{"formula": "W-substitutional Ti in freestanding ML 2H-WTe₂", "xc": "hybrid DFT (HSE06)", "remark": "such sites, shapes and spins missed their lab check", "Ti–Te bond length to the nearest neighbor (q = +1) [Å]": 2.74, "atomic charge of Ti by Bader partitioning, total charge +1 [e]": 1.44, "Ti–Te bond length to the nearest neighbor (q = 0) [Å]": 2.72, "atomic charge of Ti by Bader partitioning, total charge 0 [e]": 1.43, "total spin magnetisation (q = -1) [μ_B]": 1, "Ti–Te bond length to the nearest neighbor (q = -1) [Å]": 2.70}